Calculated properties

| compound | symmetry | method | average volume per atom [Å3/atom] |
|---|---|---|---|
| orthorhombic AuIn₂Sb₃ | Imm2, #44 | DFT (PBEsol) | 32 |
| monoclinic ZrI₄ | P2/c, #13 | rev-vdW-DF2 | 40 |